amorphous Ga-Zn oxide (Ga:Zn = 1:5), O atom (bonded to 1 Ga and 2 Zn; 2.68 Å from the defect) at interstitial H (charge -1; as a hydroxyl; nearest metals Zn at 2.4 Å, Zn at 2.4 Å, Zn at 2.5 Å, Ga at 2.6 Å and Zn at 2.8 Å) by HSE06 on r2SCAN geometries (remark: such values missed their lab check; a learned potential made the glass; metals trap two of the electrons, and in HSE06 such forms are almost never as stable as charge +1) → C_Q (e²qQ/h) of ¹⁷O 4.29 MHz
non-crystalline In-Zn oxide of metal composition In:Zn = 5:1, O atom (bonded to 4 In; 2.61 Å from the defect) at interstitial H (charge +1; as a hydroxyl; nearest metals Zn at 2.4 Å, In at 2.6 Å, In at 2.7 Å, In at 3.0 Å and In at 3.1 Å) by LAK on r2SCAN geometries (remark: such values missed their lab check; a learned potential made the glass) → C_Q (e²qQ/h) of ¹⁷O 3.28 MHz
non-crystalline In-Ga oxide of metal composition In:Ga = 2:1, O atom (bonded to 1 In and 3 Ga; to 3 Ga without the defect; 3.08 Å from the defect) at an O vacancy (charge 0; the missing O was bonded to 2 In and 2 Ga; nearest metals Ga at 1.6 Å, Ga at 1.7 Å, In at 2.6 Å, In at 2.8 Å and Ga at 3.4 Å) by LAK on r2SCAN geometries (remark: such values missed their lab check; a learned potential made the glass; includes a lasting rearrangement of the glass) → C_Q (e²qQ/h) of ¹⁷O 2.27 MHz
amorphous In-Ga-Zn oxide (In:Ga:Zn = 2:3:1), O atom (bonded to 1 In and 2 Ga; 3.53 Å from the defect) at interstitial H (charge +1; as a hydroxyl; nearest metals Ga at 2.4 Å, Ga at 2.7 Å, Ga at 2.7 Å, Ga at 3.4 Å and In at 3.5 Å) by DFT (r2SCAN) (remark: such values missed their lab check; a learned potential made the glass) → C_Q (e²qQ/h) of ¹⁷O 5.13 MHz, EFG asymmetry parameter η 0.27
non-crystalline In-Zn oxide of metal composition In:Zn = 1:5, O atom (bonded to 4 Zn; 2.99 Å from the defect) at interstitial H (charge -1; as H on metal; nearest metals Zn at 1.7 Å, In at 1.9 Å, Zn at 2.7 Å, Zn at 2.8 Å and Zn at 3.0 Å) by LAK on r2SCAN geometries (remark: such values missed their lab check; a learned potential made the glass; usually not the lowest form at this charge; includes a lasting rearrangement of the glass) → C_Q (e²qQ/h) of ¹⁷O 2.49 MHz
In2O3 (amorphous), O atom (bonded to 3 In; 3.03 Å from the defect) at an O vacancy (charge 0; the missing O was bonded to 3 In; nearest metals In at 1.9 Å, In at 2.0 Å, In at 2.3 Å, In at 2.5 Å and In at 3.4 Å) by DFT (r2SCAN) (remark: such values missed their lab check; a learned potential made the glass; it may ionize in a larger cell; includes a lasting rearrangement of the glass) → C_Q (e²qQ/h) of ¹⁷O 4.00 MHz, EFG asymmetry parameter η 0.23
amorphous In-Ga-Zn oxide (In:Ga:Zn = 1:3:6), O atom (bonded to 1 In and 2 Ga; 3.25 Å from the defect) at an O vacancy (charge 0; the missing O was bonded to 1 In, 1 Ga and 2 Zn; nearest metals Zn at 1.6 Å, Zn at 1.7 Å, In at 2.2 Å, Ga at 2.4 Å and Zn at 2.8 Å) by LAK on r2SCAN geometries (remark: such values missed their lab check; a learned potential made the glass) → C_Q (e²qQ/h) of ¹⁷O 4.62 MHz
non-crystalline In–Ga–Zn oxide with [In]:[Ga]:[Zn] = 1:3:2, O atom (bonded to 2 Ga and 1 Zn; 3.83 Å from the defect) at an O vacancy with one H 3.6 Å away (charge -1; as H on metal; the missing O was bonded to 1 Ga and 3 Zn; the metals nearest to the vacant site are Zn at 1.2 Å, Ga at 1.6 Å, Zn at 2.4 Å, Ga at 3.0 Å and Ga at 3.5 Å) by HSE06 on r2SCAN geometries (remark: such values missed their lab check; a learned potential made the glass; metals trap two of the electrons, and in HSE06 such forms are almost never as stable as charge +1) → C_Q (e²qQ/h) of ¹⁷O 5.43 MHz
non-crystalline Ga-Zn oxide of metal composition Ga:Zn = 5:1, O atom (bonded to 2 Ga and 1 Zn; 2.54 Å from the defect) at an O vacancy holding one H (charge -1; as H on metal; the missing O was bonded to 2 Ga and 1 Zn; nearest metals Ga at 1.6 Å, Ga at 1.6 Å, Zn at 2.3 Å, Ga at 2.9 Å and Ga at 3.1 Å) by LAK on r2SCAN geometries (remark: such values missed their lab check; a learned potential made the glass; metals trap two of the electrons) → C_Q (e²qQ/h) of ¹⁷O 4.58 MHz
non-crystalline In-Ga oxide of metal composition In:Ga = 1:1, O atom (bonded to 2 In and 1 Ga at 1.83 to 2.17 Å), sample 6, generated by quenching, no defect introduced by r2SCAN with semicore states (remark: such values missed their lab check; a learned potential made the glass) → C_Q (e²qQ/h) of ¹⁷O 5.13 MHz
amorphous In-Ga-Zn oxide (In:Ga:Zn = 2:1:2), O atom (bonded to 1 In, 1 Ga and 2 Zn at 1.91 to 2.24 Å), defect-free, quenched sample 7 by r2SCAN with semicore states (remark: such values missed their lab check; a learned potential made the glass) → C_Q (e²qQ/h) of ¹⁷O 2.23 MHz
amorphous In-Ga oxide (In:Ga = 1:5), O atom (bonded to 2 In and 2 Ga at 1.88 to 2.42 Å), defect-free, quenched sample 6 by r2SCAN with semicore states (remark: such values missed their lab check; a learned potential made the glass) → C_Q (e²qQ/h) of ¹⁷O 3.54 MHz
Ga2O3 (amorphous), O atom (bonded to 3 Ga; 3.27 Å from the defect) at interstitial H (charge -1; as H on metal; nearest metals Ga at 1.6 Å, Ga at 2.0 Å, Ga at 3.1 Å, Ga at 3.6 Å and Ga at 3.6 Å) by LAK on r2SCAN geometries (remark: such values missed their lab check; a learned potential made the glass; usually not the lowest form at this charge) → C_Q (e²qQ/h) of ¹⁷O 5.50 MHz
non-crystalline In-Zn oxide of metal composition In:Zn = 1:1, O atom (bonded to 4 Zn; 3.97 Å from the defect) at an O vacancy with one H 2.3 Å away (charge -1; as H on metal; the missing O was bonded to 1 In and 3 Zn; the metals nearest to the vacant site are In at 1.5 Å, Zn at 1.7 Å, Zn at 1.9 Å, Zn at 2.4 Å and Zn at 3.4 Å) by DFT (r2SCAN) (remark: such values missed their lab check; a learned potential made the glass; it may ionize in a larger cell; metals trap two of the electrons, and in HSE06 such forms are almost never as stable as charge +1) → C_Q (e²qQ/h) of ¹⁷O 2.09 MHz, EFG asymmetry parameter η 0.11
amorphous In-Ga oxide (In:Ga = 1:2), O atom (bonded to 1 In and 2 Ga; 3.48 Å from the defect) (the lower in coupling of 2 such) at an O vacancy (charge 0; the missing O was bonded to 3 Ga; nearest metals Ga at 1.6 Å, Ga at 2.0 Å, Ga at 2.1 Å, In at 3.3 Å and Ga at 3.4 Å) by LAK on r2SCAN geometries (remark: such values missed their lab check; a learned potential made the glass; includes a lasting rearrangement of the glass; the sign means little, as η is near 1) → C_Q (e²qQ/h) of ¹⁷O -4.33 MHz
non-crystalline In–Ga–Zn oxide with [In]:[Ga]:[Zn] = 3:1:1, O atom (bonded to 2 In and 2 Zn; to 1 In and 2 Zn without the defect; 3.33 Å from the defect) at an O vacancy holding one H (charge -1; as H on metal; the missing O was bonded to 2 In and 2 Zn; nearest metals Zn at 1.7 Å, In at 1.9 Å, Zn at 2.2 Å, In at 2.4 Å and Zn at 3.3 Å) by LAK on r2SCAN geometries (remark: such values missed their lab check; a learned potential made the glass; it may ionize in a larger cell; metals trap two of the electrons, and in HSE06 such forms are almost never as stable as charge +1) → C_Q (e²qQ/h) of ¹⁷O 3.57 MHz